DFT results

At the r2SCAN+D3(BJ)-ATM level, CsGeS2Te in P1, #1 shows a mean clamped-ion dielectric constant of 4.982 and an orientationally averaged refractive index in the long-wavelength limit of 2.232.
According to r2SCAN, Au2BaI2O4Sr3 in Cm, #8 has a mean clamped-ion dielectric constant of 3.894 and an orientationally averaged refractive index in the long-wavelength limit of 1.973.